Computed values

We ran SevenNet-l3i5 (machine-learned potential) on Pb2SnNbO6 in P4/mmm and found that its volume is 14.0 Å³/atom.